Task: estimate the r²SCAN+rVV10 result for rhombohedral LaCuO2(01-12) grown on orthorhombic CoAsS(010).
Answer: work of separation per unit area 0.833 J m-2, shortest nearest-neighbor distance across the interface 2.05 Å and interfacial dipole shift -1.10 eV

Q: What does r²SCAN+rVV10 give for rhombohedral TlBiS2(01-12) grown on rhombohedral Sb2Te3(0001), coincidence cell 2?
A: The work of separation per unit area is 0.339 J m-2, the shortest nearest-neighbor distance across the interface is 3.54 Å and the interfacial dipole shift is 0.161 eV.

Q: What does HSE06+SOC give for the interface of ZnO with Mg0.1875Cd0.125Zn0.6875O, (0001) orientation, at the in-plane lattice constant of ZnO (remark: this method failed a lab check: barrier for holes)?
A: The hole barrier from ZnO into Mg0.1875Cd0.125Zn0.6875O is 0.0976 eV.

Task: estimate the r²SCAN+rVV10 result for cubic GaSb(110) grown on rhombohedral Ba3W2O9(01-12).
Answer: work of separation per unit area 0.491 J m-2, shortest nearest-neighbor distance across the interface 2.05 Å and interfacial dipole shift 1.25 eV

Task: estimate the r²SCAN+rVV10 with HSE06 band edges result for the tetragonal ZnP2(001)/cubic Si(100) interface, coincidence cell 3.
Answer: hole barrier from ZnP2 into Si -0.676 eV and electron barrier from Si into ZnP2 0.333 eV

Task: estimate the r²SCAN+rVV10 result for fcc Pt(111) grown on rock-salt LaBi(100).
Answer: work of separation per unit area 2.70 J m-2, shortest nearest-neighbor distance across the interface 2.77 Å and Φ(Pt) − Φ(LaBi) 2.04 eV

Task: estimate the r²SCAN+rVV10 result for cubic GaP(100) grown on orthorhombic BaCO3(101).
Answer: work of separation per unit area 0.721 J m-2, shortest nearest-neighbor distance across the interface 1.99 Å and interfacial dipole shift 2.25 eV

Q: What does DFT (r2SCAN) give for B solute in Cu at 650 K?
A: The Gibbs energy of GB segregation is -1.43 eV, the segregation energy at the most favorable site is -1.69 eV and the volume change per dissolved impurity atom is 10.3 Å^3.